Computed values

Within r2SCAN+rVV10, Pr₂BiN (space group P4/nmm) is found to have an ε2 at 3 eV excluding the intraband (Drude) term of 11 and an ε2 at 5 eV excluding the intraband (Drude) term of 10.
HfTiMnIr (space group F-43m) was studied in DFT-r2SCAN, where its ε2 at 0.5 eV excluding the intraband (Drude) term equals 31, its ε2 at 0.75 eV excluding the intraband (Drude) term equals 18, its ε2 at 1 eV excluding the intraband (Drude) term equals 19, its ε2 at 1.25 eV excluding the intraband (Drude) term equals 23, its ε2 at 1.5 eV excluding the intraband (Drude) term equals 26 and its ε2 at 2 eV excluding the intraband (Drude) term equals 31.
ZrSnGe (space group Cmcm) was studied in DFT-r2SCAN, where its ε2 at 0.5 eV excluding the intraband (Drude) term equals 64, its ε2 at 0.75 eV excluding the intraband (Drude) term equals 43, its ε2 at 1 eV excluding the intraband (Drude) term equals 31, its ε2 at 1.25 eV excluding the intraband (Drude) term equals 30, its ε2 at 1.5 eV excluding the intraband (Drude) term equals 28 and its ε2 at 2 eV excluding the intraband (Drude) term equals 30.
Ti₈Cu₃Ag (space group P4/mmm) was studied in DFT-r2SCAN, where its ε2 at 3 eV excluding the intraband (Drude) term equals 12 and its ε2 at 5 eV excluding the intraband (Drude) term equals 6.5.
CaCuZn (space group Pnma) was studied in DFT-r2SCAN, where its ε2 at 0.5 eV excluding the intraband (Drude) term equals 68, its ε2 at 0.75 eV excluding the intraband (Drude) term equals 47, its ε2 at 1 eV excluding the intraband (Drude) term equals 31, its ε2 at 1.25 eV excluding the intraband (Drude) term equals 21, its ε2 at 1.5 eV excluding the intraband (Drude) term equals 20 and its ε2 at 2 eV excluding the intraband (Drude) term equals 16.
Ba₅Al₅Sn (space group P-6m2) was studied in DFT-r2SCAN, where its ε2 at 0.5 eV excluding the intraband (Drude) term equals 16, its ε2 at 0.75 eV excluding the intraband (Drude) term equals 17, its ε2 at 1 eV excluding the intraband (Drude) term equals 28, its ε2 at 1.25 eV excluding the intraband (Drude) term equals 26, its ε2 at 1.5 eV excluding the intraband (Drude) term equals 18 and its ε2 at 2 eV excluding the intraband (Drude) term equals 19.
Within DFT-r2SCAN, Sc3Ni2Si4 (space group C2/m) is found to have an ε2 at 0.5 eV excluding the intraband (Drude) term of 54, an ε2 at 0.75 eV excluding the intraband (Drude) term of 32, an ε2 at 1 eV excluding the intraband (Drude) term of 25, an ε2 at 1.25 eV excluding the intraband (Drude) term of 23, an ε2 at 1.5 eV excluding the intraband (Drude) term of 20 and an ε2 at 2 eV excluding the intraband (Drude) term of 18.
Within DFT-r2SCAN, Sr₂PtZnN (space group P2₁/m) is found to have an ε2 at 3 eV excluding the intraband (Drude) term of 9.5 and an ε2 at 5 eV excluding the intraband (Drude) term of 3.4.
Sc₅WRu₆ (space group Cmmm) was studied in DFT-r2SCAN, where its ε2 at 0.5 eV excluding the intraband (Drude) term equals 39, its ε2 at 0.75 eV excluding the intraband (Drude) term equals 22, its ε2 at 1 eV excluding the intraband (Drude) term equals 8.7, its ε2 at 1.25 eV excluding the intraband (Drude) term equals 8.4, its ε2 at 1.5 eV excluding the intraband (Drude) term equals 17 and its ε2 at 2 eV excluding the intraband (Drude) term equals 23.
Within DFT-r2SCAN, La₈ZnIn₂ (space group C2/m) is found to have an ε2 at 0.5 eV excluding the intraband (Drude) term of 82, an ε2 at 0.75 eV excluding the intraband (Drude) term of 55, an ε2 at 1 eV excluding the intraband (Drude) term of 43, an ε2 at 1.25 eV excluding the intraband (Drude) term of 39, an ε2 at 1.5 eV excluding the intraband (Drude) term of 34 and an ε2 at 2 eV excluding the intraband (Drude) term of 24.
ZrIrGe (space group Pnma) was studied in DFT-r2SCAN, where its ε2 at 0.5 eV excluding the intraband (Drude) term equals 22, its ε2 at 0.75 eV excluding the intraband (Drude) term equals 13, its ε2 at 1 eV excluding the intraband (Drude) term equals 14, its ε2 at 1.25 eV excluding the intraband (Drude) term equals 26, its ε2 at 1.5 eV excluding the intraband (Drude) term equals 25 and its ε2 at 2 eV excluding the intraband (Drude) term equals 21.
Y₈NTe₄Se₃ (space group R-3m) was studied in r2SCAN+rVV10, where its ε2 at 0.5 eV excluding the intraband (Drude) term equals 50, its ε2 at 0.75 eV excluding the intraband (Drude) term equals 27, its ε2 at 1 eV excluding the intraband (Drude) term equals 18, its ε2 at 1.25 eV excluding the intraband (Drude) term equals 20, its ε2 at 1.5 eV excluding the intraband (Drude) term equals 14 and its ε2 at 2 eV excluding the intraband (Drude) term equals 8.2.
orthorhombic URe₂ was studied in DFT-r2SCAN, where its ε2 at 3 eV excluding the intraband (Drude) term equals 24 and its ε2 at 5 eV excluding the intraband (Drude) term equals 15.
HfCoNiAl (space group F-43m) was studied in DFT-r2SCAN, where its ε2 at 3 eV excluding the intraband (Drude) term equals 8.7 and its ε2 at 5 eV excluding the intraband (Drude) term equals 14.
Within DFT-r2SCAN, SrCo₂AsP (space group I4mm) is found to have an ε2 at 3 eV excluding the intraband (Drude) term of 6.1 and an ε2 at 5 eV excluding the intraband (Drude) term of 7.8.
Ca₃AgGa₃Si₂ (space group P-62m) was studied in DFT-r2SCAN, where its ε2 at 3 eV excluding the intraband (Drude) term equals 14 and its ε2 at 5 eV excluding the intraband (Drude) term equals 6.0.
Within DFT-r2SCAN, Na₄PdPtH₄ (space group P4/mmm) is found to have an ε2 at 0.5 eV excluding the intraband (Drude) term of 7.1, an ε2 at 0.75 eV excluding the intraband (Drude) term of 15, an ε2 at 1 eV excluding the intraband (Drude) term of 15, an ε2 at 1.25 eV excluding the intraband (Drude) term of 12, an ε2 at 1.5 eV excluding the intraband (Drude) term of 10 and an ε2 at 2 eV excluding the intraband (Drude) term of 7.6.
Within DFT-r2SCAN, Ag₂CuSbS₄ (space group I-42m) is found to have an ε2 at 0.5 eV excluding the intraband (Drude) term of 4.0, an ε2 at 0.75 eV excluding the intraband (Drude) term of 5.4, an ε2 at 1 eV excluding the intraband (Drude) term of 8.3, an ε2 at 1.25 eV excluding the intraband (Drude) term of 8.7, an ε2 at 1.5 eV excluding the intraband (Drude) term of 7.9 and an ε2 at 2 eV excluding the intraband (Drude) term of 2.7.
MgPdPtAl (space group F-43m) was studied in DFT-r2SCAN, where its ε2 at 3 eV excluding the intraband (Drude) term equals 6.7 and its ε2 at 5 eV excluding the intraband (Drude) term equals 5.3.
L21 MgNi₂Sn was studied in DFT-r2SCAN, where its ε2 at 3 eV excluding the intraband (Drude) term equals 11 and its ε2 at 5 eV excluding the intraband (Drude) term equals 8.6.
La8SiTe4S3 (space group R-3m) was studied in r2SCAN+rVV10, where its ε2 at 0.5 eV excluding the intraband (Drude) term equals 54, its ε2 at 0.75 eV excluding the intraband (Drude) term equals 18, its ε2 at 1 eV excluding the intraband (Drude) term equals 20, its ε2 at 1.25 eV excluding the intraband (Drude) term equals 8.5, its ε2 at 1.5 eV excluding the intraband (Drude) term equals 5.4 and its ε2 at 2 eV excluding the intraband (Drude) term equals 3.8.
Within DFT-r2SCAN, TaNbNiRh (space group P4mm) is found to have an ε2 at 3 eV excluding the intraband (Drude) term of 20 and an ε2 at 5 eV excluding the intraband (Drude) term of 13.
Within DFT-r2SCAN, Sc₅Mg₄Au (space group P4/mmm) is found to have an ε2 at 3 eV excluding the intraband (Drude) term of 7.2 and an ε2 at 5 eV excluding the intraband (Drude) term of 7.8.
Sc₂MoNi₉ (space group P4/mmm) was studied in DFT-r2SCAN, where its ε2 at 0.5 eV excluding the intraband (Drude) term equals 39, its ε2 at 0.75 eV excluding the intraband (Drude) term equals 43, its ε2 at 1 eV excluding the intraband (Drude) term equals 39, its ε2 at 1.25 eV excluding the intraband (Drude) term equals 45, its ε2 at 1.5 eV excluding the intraband (Drude) term equals 52 and its ε2 at 2 eV excluding the intraband (Drude) term equals 41.